| crystal | case | method | remark | result |
|---|---|---|---|---|
| amorphous hydrogenated silicon with 10 at.% hydrogen content (simulated as H12Si108) | reaction Si-H + H2 → Si-H + H2 of one molecule with one Si-H bond, at one 1.5 Å bond picked for a low transition state, with the attacked Si bonded to 1 H and 3 Si, and the leaving H to 1 Si | r2SCAN on r2SCAN+rVV10 geometries | the same calculation in r2SCAN+rVV10 missed its lab check on reaction energies; a learned potential made the glass; some cells of the glass have a lower form; an exchange, so it measures only a rearrangement of the glass | energy of reaction (referenced to the free gas and pristine glass, with the byproduct desorbed to the gas phase, negative when favorable) 0.00 eV |
| CH3CH2C(O)CHCHCHCH(a) → CH3CHC(O)CHCHCHCH(a) + H(a) on the Rh(111) facet | - | optB88-vdW//rev-vdW-DF2 | not checked against measurements | ΔE of reaction with adsorbates at infinite separation -0.32 eV |